[r2SCAN] PuPdIn in P63/mmc: size of the spin moment per plutonium atom with spin-orbit interaction included = 4.84 μB
[r2SCAN+U] BaCrSbO6 in #149: size of the spin moment per chromium atom with spin-orbit interaction included = 1.02 μB
[r2SCAN+U] Ac2TiVO6 in #14: size of the spin moment per vanadium atom with spin-orbit interaction included = 2.03 μB
[r2SCAN] MnPt15Cu4 in P4/mmm: size of the spin moment per manganese atom with spin-orbit interaction included = 4.04 μB
[r2SCAN] CrPd2Au in #123: size of the spin moment per chromium atom with spin-orbit interaction included = 3.61 μB
[r2SCAN] CaNpTcO6 in P-31c: size of the spin moment per neptunium atom with spin-orbit interaction included = 1.18 μB, size of the spin moment per technetium atom with spin-orbit interaction included = 1.56 μB, total ms (with SOC) = 3.92 μB per formula unit
[r2SCAN] RbNpIrO6 in #74: size of the spin moment per neptunium atom with spin-orbit interaction included = 0.94 μB, size of the spin moment per iridium atom with spin-orbit interaction included = 0.01 μB
[r2SCAN+rVV10] FrCuPaSe3 in #63: size of the spin moment per protactinium atom with spin-orbit interaction included = 0.89 μB